Simulation summary

* LiRh3 (Imm2, No. 44), axes a < c < b: RPBE + Boltzmann transport with electron-phonon scattering (remark: the same calculation in r2SCAN missed its lab check) phonon-limited resistivity at 295 K (along a) 8.85 μΩ cm, phonon-limited resistivity at 295 K (along b) 21.4 μΩ cm, phonon-limited resistivity at 295 K (along c) 14.0 μΩ cm, phonon-limited resistivity at 295 K (from the conductivity's mean over directions) 13.0 μΩ cm, electron mean free path at 295 K, as ρλ over the phonon-limited resistivity 5.08 nm
* L12 ScGa3 (Pm-3m, No. 221): RPBE + Boltzmann transport with electron-phonon scattering (remark: the same calculation in r2SCAN missed its lab check) phonon-limited resistivity at 295 K 14.2 μΩ cm, electron mean free path at 295 K, as ρλ over the phonon-limited resistivity 6.45 nm
* Sc3GaC (Pm-3m, No. 221): r2SCAN + Boltzmann transport with electron-phonon scattering (remark: this method missed its lab check; its Fermi surface is small, so slight doping could change this greatly) phonon-limited resistivity at 295 K 40.6 μΩ cm, electron mean free path at 295 K, as ρλ over the phonon-limited resistivity 61.8 nm
* NiAs-type NiBi (P6_3/mmc, No. 194): PBEsol + Boltzmann transport with electron-phonon scattering (remark: the same calculation in r2SCAN missed its lab check) phonon-limited resistivity at 295 K (along a) 8.43 μΩ cm, phonon-limited resistivity at 295 K (along c) 12.2 μΩ cm, phonon-limited resistivity at 295 K (from the conductivity's mean over directions) 9.39 μΩ cm, electron mean free path at 295 K, as ρλ over the phonon-limited resistivity 9.27 nm
* NaTl-type LiZn: RPBE + Boltzmann transport with electron-phonon scattering (remark: the same calculation in r2SCAN missed its lab check) phonon-limited resistivity at 295 K 8.87 μΩ cm, electron mean free path at 295 K, as ρλ over the phonon-limited resistivity 10.2 nm
* beta-LiAl (Fd-3m, No. 227): RPBE + Boltzmann transport (remark: the same calculation in r2SCAN missed its lab check) phonon-limited resistivity at 295 K 35.3 μΩ cm, phonon-limited resistivity at 373 K 44.5 μΩ cm, phonon-limited resistivity at 673 K 68.1 μΩ cm
* epsilon-Au3In, with the a axis shorter than b: RPBE + Boltzmann transport (remark: the same calculation in r2SCAN missed its lab check) phonon-limited resistivity at 295 K (along a) 11.1 μΩ cm, phonon-limited resistivity at 295 K (along b) 14.4 μΩ cm, phonon-limited resistivity at 295 K (along c) 15.8 μΩ cm, phonon-limited resistivity at 295 K (averaged over directions) 13.5 μΩ cm
* LiPdH (P4/mmm, No. 123): PBEsol + Boltzmann transport with electron-phonon scattering (remark: the same calculation in r2SCAN missed its lab check) phonon-limited resistivity at 295 K (along a) 7.23 μΩ cm, phonon-limited resistivity at 295 K (along c) 6.37 μΩ cm, phonon-limited resistivity at 295 K (from the conductivity's mean over directions) 6.92 μΩ cm, electron mean free path at 295 K, as ρλ over the phonon-limited resistivity 20.6 nm
* CsCl-type ScIr: r2SCAN + Boltzmann transport with electron-phonon scattering (remark: this method missed its lab check; may not be converged) phonon-limited resistivity at 295 K 3.17 μΩ cm, electron mean free path at 295 K, as ρλ over the phonon-limited resistivity 93.6 nm
* tetragonal SnP: PBEsol + Boltzmann transport (remark: the same calculation in r2SCAN missed its lab check) phonon-limited resistivity at 295 K (along a) 5.50 μΩ cm, phonon-limited resistivity at 295 K (along c) 27.9 μΩ cm, phonon-limited resistivity at 295 K (averaged over directions) 7.51 μΩ cm
* PdGa (P213): r2SCAN + Boltzmann transport with electron-phonon scattering (remark: this method missed its lab check) phonon-limited resistivity at 295 K 14.4 μΩ cm, electron mean free path at 295 K, as ρλ over the phonon-limited resistivity 11.2 nm
* Ru2NbAl (Fm-3m): RPBE + Boltzmann transport with electron-phonon scattering (remark: the same calculation in r2SCAN missed its lab check; it has a gap, or nearly one, in some functional, so may be no metal) phonon-limited resistivity at 295 K 37.1 μΩ cm, electron mean free path at 295 K, as ρλ over the phonon-limited resistivity 32.7 nm